Simulation summary

rVV10 predicts that Pt₂In [I4/mmm] (external pressure of 15 GPa) (remark: doubtful: it includes the strain energy of another functional's geometry) has a H − H(P63/mmc) of 51.66 meV per atom.